Calculated properties

r2SCAN gives an O atom (bonded to 1 In, 1 Ga and 2 Zn; 3.98 Å from the defect) at an O vacancy holding one H (charge +1; as H on metal; the missing O was bonded to 1 In and 2 Ga; nearest metals Ga at 1.9 Å, Ga at 1.9 Å, In at 2.7 Å, Zn at 3.4 Å and In at 3.5 Å) in amorphous mixed oxide of indium, gallium and zinc in the atomic proportions 1:3:2 (remark: not checked against measurements; a learned potential made the glass; without the cell's charged background, about 0.2 eV higher per unit of positive charge; with the core hole its sign may differ) an initial-state oxygen 1s core-electron binding energy minus its mean value in the film without defects of -0.01 eV and an initial-state ΔBE(O 1s) vs. the same atom without the defect of 0.07 eV.
r2SCAN predicts that an O atom (bonded to 2 In and 1 Zn; 3.08 Å from the defect) at an O vacancy holding one H (charge +1; as H on metal; the missing O was bonded to 2 In and 1 Ga; nearest metals Ga at 1.7 Å, In at 2.0 Å, In at 2.4 Å, Ga at 3.3 Å and Zn at 3.8 Å) in InGaZnO4 (amorphous, low density, 4.75 g/cm³) (remark: not checked against measurements; a learned potential made the glass; without the cell's charged background, about 0.2 eV higher per unit of positive charge; with the core hole its sign may differ) has an initial-state oxygen 1s core-electron binding energy minus its mean value in the film without defects of 0.59 eV and an initial-state ΔBE(O 1s) vs. the same atom without the defect of 0.26 eV.
r2SCAN predicts that an O atom (bonded to 3 In and 1 Ga; 2.90 Å from the defect) at interstitial H (charge +1; as a hydroxyl; nearest metals Ga at 2.3 Å, In at 2.5 Å, Ga at 2.7 Å, Ga at 2.8 Å and In at 3.1 Å) in a-InGaO (In:Ga = 1:2) (remark: not checked against measurements; a learned potential made the glass; without the cell's charged background, about 0.2 eV higher per unit of positive charge; with the core hole its sign may differ) has an initial-state oxygen 1s core-electron binding energy minus its mean value in the film without defects of 0.38 eV and an initial-state ΔBE(O 1s) vs. the same atom without the defect of 0.03 eV.
r2SCAN gives an O atom (bonded to 1 In, 1 Ga and 1 Zn; to 2 In, 1 Ga and 1 Zn without the defect; 3.20 Å from the defect) at an O vacancy (charge 0; the missing O was bonded to 3 In and 1 Zn; nearest metals In at 1.8 Å, In at 2.0 Å, Zn at 2.1 Å, In at 2.6 Å and Ga at 3.3 Å) in amorphous mixed oxide of indium, gallium and zinc in the atomic proportions 2:1:1 (remark: not checked against measurements; a learned potential made the glass; with the core hole its sign may differ) an initial-state oxygen 1s core-electron binding energy minus its mean value in the film without defects of 0.03 eV and an initial-state ΔBE(O 1s) vs. the same atom without the defect of -0.20 eV.
r2SCAN predicts that an O atom (bonded to 1 In and 2 Ga; 2.69 Å from the defect) at an O vacancy holding two H (charge 0; as two H on metals; the missing O was bonded to 3 Ga; nearest metals Ga at 1.8 Å, Ga at 2.0 Å, Ga at 2.4 Å, Ga at 2.8 Å and Zn at 3.2 Å) in amorphous In-Ga-Zn oxide (In:Ga:Zn = 1:4:1) (remark: not checked against measurements; a learned potential made the glass; with the core hole its sign may differ) has an initial-state oxygen 1s core-electron binding energy minus its mean value in the film without defects of 0.15 eV and an initial-state ΔBE(O 1s) vs. the same atom without the defect of -0.15 eV.
r2SCAN gives an O atom (bonded to 3 In; 2.89 Å from the defect) at interstitial H (charge -1; as H on metal; nearest metals In at 1.8 Å, Ga at 1.9 Å, Zn at 3.3 Å, In at 3.4 Å and In at 3.4 Å) in amorphous mixed oxide of indium, gallium and zinc in the atomic proportions 2:2:1 (remark: not checked against measurements; a learned potential made the glass; usually not the lowest form at this charge; includes a lasting rearrangement of the glass; without the cell's charged background, about 0.2 eV higher per unit of positive charge; with the core hole its sign may differ) an initial-state oxygen 1s core-electron binding energy minus its mean value in the film without defects of -0.39 eV and an initial-state ΔBE(O 1s) vs. the same atom without the defect of -0.12 eV.
r2SCAN predicts that an O atom (bonded to 1 In and 3 Zn; 3.53 Å from the defect) at interstitial H (charge +1; as a hydroxyl; nearest metals Zn at 2.5 Å, Zn at 2.6 Å, In at 2.8 Å, Zn at 2.8 Å and Zn at 2.9 Å) in amorphous In-Ga-Zn oxide (In:Ga:Zn = 1:1:2) (remark: not checked against measurements; a learned potential made the glass; without the cell's charged background, about 0.2 eV higher per unit of positive charge; with the core hole its sign may differ) has an initial-state oxygen 1s core-electron binding energy minus its mean value in the film without defects of -0.16 eV and an initial-state ΔBE(O 1s) vs. the same atom without the defect of 0.12 eV.
r2SCAN gives an O atom (bonded to 3 In and 1 Zn; 3.00 Å from the defect) at an O vacancy holding one H (charge -1; as H on metal; the missing O was bonded to 2 In and 2 Zn; nearest metals In at 1.6 Å, In at 1.9 Å, In at 2.5 Å, Zn at 2.5 Å and Zn at 2.8 Å) in amorphous mixed oxide of indium, gallium and zinc in the atomic proportions 5:1:6 (remark: not checked against measurements; a learned potential made the glass; it may ionize in a larger cell; metals trap two of the electrons, and in HSE06 such forms are almost never as stable as charge +1; includes a lasting rearrangement of the glass; without the cell's charged background, about 0.2 eV higher per unit of positive charge; with the core hole its sign may differ) an initial-state oxygen 1s core-electron binding energy minus its mean value in the film without defects of 0.44 eV and an initial-state ΔBE(O 1s) vs. the same atom without the defect of 0.04 eV.